Compound	Symmetry	Case	measured	Functional	Remark	Result
SrSnPbTe3	Imm2	at the lattice parameters of CaSnPbTe3	-	PBEsol	-	lowest zone-centre optic mode frequency (negative when imaginary) 39.09 cm⁻¹
ordered Ge<sub>0.2</sub>Si<sub>0.8</sub>C	I-4, no. 82	-	-	HSE06	-	calculated smallest valence-to-conduction band gap at the same k-point 2.954 eV
Rb4SeTe	R-3m	-1.2% biaxial strain in the (11-20) plane	-	vdW-DF3-opt1	-	cell volume per atom 44.8 A^3/atom
BaCuBSe3	C2/m	at 2 GPa	-	HSE06	-	calculated VBM–CBM gap 1.63 eV
Al<sub>2</sub>GaN<sub>2</sub>P	I-4m2, no. 119	-	-	PET-OMat-S (machine-learned potential)	-	cell volume per atom 13.9 A^3/atom
WC-type NbN	P-6m2, no. 187	under 2.5 GPa	NbN (phase not stated) at ambient pressure: band gap = 0 eV (a metal, no gap)	r2SCAN	-	calculated VBM–CBM gap 0.00 eV
PbMoO<sub>2</sub>	C2/m, no. 12	-	-	HSE12s	-	largest on-site spin moment 1.921 μB
MoSnS<sub>4</sub>	R3m, no. 160	-	-	rVV10	without LO-TO splitting	top zone-centre optical mode 399 cm⁻¹
SrPbO2	Pmc21	-	-	SCAN+rVV10	-	E<sub>form</sub> -2.14 eV per atom
Zn<sub>2</sub>Rh<sub>2</sub>LaB	P4/mmm, no. 123	-	-	MACE-MPA-0 (machine-learned potential)	without LO-TO splitting	top zone-centre optical mode 478 cm⁻¹
CdHOBr	P6<sub>3</sub>mc, no. 186	biaxially strained by +4.5% in the (0001) plane, cell otherwise fixed	-	r2SCAN	-	lowest zone-centre optic mode frequency (negative when imaginary) 26.47 cm⁻¹; average ε<sub>∞</sub> 3.704; zero-frequency electronic refractive index (directional average) 1.924; refractive index difference n<sub>e</sub> − n<sub>o</sub> -0.097
ordered ZrS<sub>0.5</sub>Se<sub>0.5</sub>Te	P3m1, no. 156	-	-	rVV10	-	K<sub>0</sub> 34 GPa
Mg2GeSiAs4	I-4	-	-	PBEsol	-	E<sub>form</sub> -0.26 eV per atom
Ag<sub>2</sub>Au<sub>3</sub>Sr	P6/mmm, no. 191	-	-	PBEsol	-	E<sub>form</sub> -0.35 eV per atom
CoIr3Ge4	Pm	-	-	PBEsol	-	density of states N(E) averaged over approximately E<sub>F</sub> ± 0.4 eV 0.617 states/eV per atom; Voigt–Reuss–Hill shear modulus 60.43 GPa; Hill-averaged Young's modulus 163.2 GPa; maximum zone-centre phonon frequency ω<sub>max</sub> of the modelled cell 275.2 cm⁻¹; E<sub>mix</sub> (ref. CoGe and IrGe, both Pnma) 6.304 meV per atom; Hill-averaged Poisson ratio 0.350
GaW<sub>2</sub>Ta	P4/mmm, no. 123	-	-	PBEsol	-	lowest zone-centre optic mode frequency (negative when imaginary) 119.7 cm⁻¹; basal-plane resistivity due to electron-phonon scattering at room temperature 45.33 micro-ohm cm; phonon-limited resistivity along the c axis at room temperature 18.05 micro-ohm cm; electron-phonon coupling constant λ 0.523; electron mean free path at room temperature 4.011 nm